## oxygen vacancy with incorporated fluorine near the interface between amorphous Al2O3 and the amorphous SiO2 beneath it, within non-crystalline SiO2, 0.5 Å from interface no. 1
DFT (r2SCAN) results
remark: one site in one model; a metastable level in HSE06; includes a wider rearrangement of the stack; the same calculation in HSE06 missed its lab check
E(+1/0) − EV, with EV of amorphous Al2O3: 3.97 eV
E(0/-1) − EV, with EV of amorphous Al2O3: 2.84 eV